First-principles data

WMoSi4 in C2/m, (100) surface, 15.6 Å film by PBEsol → mean nearest-neighbour (NN) spacing 2.560 Å, distance between the top and bottom atomic planes of the slab 14.16 Å, minimum distance between any two atoms 2.511 Å